According to DD-PBE0 on HSE06 geometries, Li_i in monoclinic HfO2 (P21/c, #14) (charge 0, spin 1/2, about C1 symmetry, nucleus: Hf with 7 O at 2.05 to 2.26 Å, 5.62 Å from the atom with the most spin) (remark: hardly checked against measurements for such a metal; this charge is never the stable one; the orbital term is left out, and may be large; the isotropic part lacks core polarization) has an isotropic hyperfine coupling constant of ¹⁷⁷Hf of 17.4 MHz and a ¹⁷⁷Hf anisotropic hyperfine parameter b (A∥ = a + 2b) of -0.43 MHz.